Formula, Space group, System, Functional, Remark, Result
Ca2GaSn, Amm2, -, GGA-PBE, -, electronic density of states near the Fermi level (within about 0.4 eV) 0.388 states/eV per atom
AlB2-type YB2, P6/mmm, -, PW91, -, electronic density of states near the Fermi level (within about 0.4 eV) 0.328 states/eV per atom
CoFe7, Im-3m, "Ni atom occupying a Co lattice site, 1 in 4", GGA-PBE, -, electronic density of states near the Fermi level (within about 0.4 eV) 0.817 states/eV per atom; degree of spin polarisation around EF 2.08 %; total spin moment per cell 73.68 μB; largest single-site spin moment (m_max) 2.491 μB
CSi7, P1, "neutral C-on-Si antisite (site 7 of 7), under -0.75% of biaxial strain in the (001) plane (on the ordered crystal's own axes), 32-atom cell", GFN1-xTB (tight binding), -, electronic density of states near the Fermi level (within about 0.4 eV) 0.093 states/eV per atom
TiZrS3Se, P3m1, "P atom occupying a S lattice site (site 2 of 3), 1 in 12", rev-vdW-DF2, doubtful, electronic density of states near the Fermi level (within about 0.4 eV) 0.321 states/eV per atom
NbW3Se8, Pmm2, "Mo substituting for W (site 3 of 3), 1 in 6", PBE+D3(BJ), doubtful, electronic density of states near the Fermi level (within about 0.4 eV) 0.267 states/eV per atom
Ti2Zr2HfN5, C2/m, "Ta atom occupying a Zr lattice site, 25% Ta", DFT-LDA, -, electronic density of states near the Fermi level (within about 0.4 eV) 0.402 states/eV per atom
Sn2Si6Ge3C5, Imm2, -, PBE+rVV10L, -, electronic density of states near the Fermi level (within about 0.4 eV) 0.143 states/eV per atom
Al2NiRu, Fm-3m, "Ga atom occupying an Al lattice site, 1 in 16", GGA-PBE, -, electronic density of states near the Fermi level (within about 0.4 eV) 0.366 states/eV per atom
NbGe2, P3212, "neutral Nb-on-Ge antisite, 27-atom cell", MS2, -, electronic density of states near the Fermi level (within about 0.4 eV) 0.376 states/eV per atom
Co3Ir3HfAs4, Amm2, -, GGA-PBE, -, electronic density of states near the Fermi level (within about 0.4 eV) 0.626 states/eV per atom
Al2Ru4NbTi, R-3m, "Ge atom occupying an Al lattice site, 1 in 8", GGA-PBE, doubtful, electronic density of states near the Fermi level (within about 0.4 eV) 0.375 states/eV per atom
TaHf4C5, I4/m, "neutral Ta-on-Hf antisite, 30-atom cell", GGA-PBEsol, -, electronic density of states near the Fermi level (within about 0.4 eV) 0.205 states/eV per atom
Mo2WNbS8, P1, "neutral S monovacancy (site 6 of 8), 24-atom cell", PBE+D3(BJ), doubtful: it relaxed to a cell whose proportions differ from the given one's by over 8%, electronic density of states near the Fermi level (within about 0.4 eV) 0.243 states/eV per atom
Au2BrI, Amm2, "Te substituting for Br, 1 in 8", vdW-DF-C09, -, electronic density of states near the Fermi level (within about 0.4 eV) 0.271 states/eV per atom
TiZr2HfN4, R3m, "neutral Hf monovacancy, 32-atom cell", GGA-PBE, -, electronic density of states near the Fermi level (within about 0.4 eV) 0.315 states/eV per atom
TiNb5W2C4, Pm, -, r²SCAN, -, electronic density of states near the Fermi level (within about 0.4 eV) 0.382 states/eV per atom
WReO6, P4/mmm, "Nb substituting for W, 1 in 4", GGA-PBE, -, electronic density of states near the Fermi level (within about 0.4 eV) 0.148 states/eV per atom
MoWC, Pnc2, "F atom occupying a C lattice site (next to 4 Mo and 2 W), 25% F", GGA-PBE, -, electronic density of states near the Fermi level (within about 0.4 eV) 0.637 states/eV per atom
AgAlSb4O12, P2/m, "neutral Sb vacancy (site 2 of 2), 36-atom cell", GGA-PBE, doubtful, electronic density of states near the Fermi level (within about 0.4 eV) 0.479 states/eV per atom
NiCo3Si4, R3, "neutral Si monovacancy (next to 6 Co, 1 Ni and 6 Si), 32-atom cell", optB88-vdW, "doubtful: the average over energy may be far from the value at the Fermi level itself, and can even change the other way", electronic density of states near the Fermi level (within about 0.4 eV) 0.349 states/eV per atom
Co6Ru, C2/m, "Al atom occupying a Co lattice site (next to 10 Co and 2 Ru), 16.7% Al", GGA-PBEsol, -, electronic density of states near the Fermi level (within about 0.4 eV) 1.317 states/eV per atom; degree of spin polarisation around EF -19.39 %; largest single-site spin moment (m_max) 1.401 μB
V2Mo2Se3Te5, Pm, -, PBE+D3(BJ), -, electronic density of states near the Fermi level (within about 0.4 eV) 0.488 states/eV per atom
Sn2Ir, Fm-3m, "Sb atom occupying a Sn lattice site, 12.5% Sb", DFT-LDA, -, electronic density of states near the Fermi level (within about 0.4 eV) 0.322 states/eV per atom
TaSiC2, P3m1, "P atom occupying a C lattice site (next to 3 Si and 1 Ta), 5.56% P", RPBE, -, electronic density of states near the Fermi level (within about 0.4 eV) 0.330 states/eV per atom
KHg2, Imma, "La substituting for K, 1 in 8", optB88-vdW, -, electronic density of states near the Fermi level (within about 0.4 eV) 0.526 states/eV per atom
Ge4Si3C, P3m1, -, GFN1-xTB (tight binding), -, electronic density of states near the Fermi level (within about 0.4 eV) 0.157 states/eV per atom
HFeSe2, Pnma, -, GGA-PBEsol, -, electronic density of states near the Fermi level (within about 0.4 eV) 0.625 states/eV per atom
NbSi3C4, P3m1, "Ga atom occupying a Nb lattice site, 1 in 4", WC, -, electronic density of states near the Fermi level (within about 0.4 eV) 0.151 states/eV per atom
Cu3AsSe4, I-42m, "Sn substituting for As, 1 in 4", GGA-PBE, -, electronic density of states near the Fermi level (within about 0.4 eV) 0.384 states/eV per atom
GeSi2C2, R3m, -, GFN1-xTB (tight binding), -, electronic density of states near the Fermi level (within about 0.4 eV) 0.093 states/eV per atom
LiAc4HgGe2, R-3m, -, rev-vdW-DF2, -, electronic density of states near the Fermi level (within about 0.4 eV) 0.889 states/eV per atom